Computed values

Cr8 Ru1 (#139), neutral chromium vacancy (14-fold site), 27-atom cell
functional: HSEsol
mean density of states in a window of roughly ±0.4 eV centred on E_F: 0.553 states/eV per atom

Fe3 Ta1 V2 (#123), neutral vanadium vacancy, 24-atom cell
functional: r²SCAN-L
remark: doubtful
mean density of states in a window of roughly ±0.4 eV centred on E_F: 0.839 states/eV per atom

Ba2 O6 Sc1 Zr1 (#225)
functional: PBEsol
mean density of states in a window of roughly ±0.4 eV centred on E_F: 0.729 states/eV per atom

Fe1 Si2 Zr2 (#12), neutral iron vacancy, 30-atom cell
functional: r2SCAN
mean density of states in a window of roughly ±0.4 eV centred on E_F: 0.572 states/eV per atom

La1 Pd1 Ru1 Y1 (#216), ruthenium-site silver, 1 in 8
functional: PBEsol
mean density of states in a window of roughly ±0.4 eV centred on E_F: 0.536 states/eV per atom

Hf5 Si3 (#193), silicon-site beryllium, 1 in 12
functional: HSE12s
mean density of states in a window of roughly ±0.4 eV centred on E_F: 0.382 states/eV per atom

Al1 Cu1 Rh14 (#123), neutral rhodium vacancy (site 2 of 5), 32-atom cell
functional: PBEsol
mean density of states in a window of roughly ±0.4 eV centred on E_F: 1.315 states/eV per atom

Co1 Si1 Sr1 (#129), neutral strontium vacancy, 24-atom cell
functional: r²SCAN-L
mean density of states in a window of roughly ±0.4 eV centred on E_F: 0.632 states/eV per atom

B2 Co1 Pt1 (#12)
functional: HSEsol+SOC
mean density of states in a window of roughly ±0.4 eV centred on E_F: 0.251 states/eV per atom

Ir1 Nb1 Sr1 (#129), niobium-site tungsten, 1 in 8
functional: HSE06
mean density of states in a window of roughly ±0.4 eV centred on E_F: 0.583 states/eV per atom

Mg2PdAu4Zn (P4/mmm), In substituting for Au, 1 in 16
functional: r2SCAN
remark: doubtful
mean density of states in a window of roughly ±0.4 eV centred on E_F: 0.275 states/eV per atom

Fe3Pd2 (P4/mmm)
functional: PBEsol
mean density of states in a window of roughly ±0.4 eV centred on E_F: 0.863 states/eV per atom
spin polarization near E_F: -40.04 %
G_Hill: 83.68 GPa
aggregate Young's modulus Y (VRH): 220.7 GPa
single-crystal elastic constant C11: 352.1 GPa
single-crystal elastic constant C12: 94.47 GPa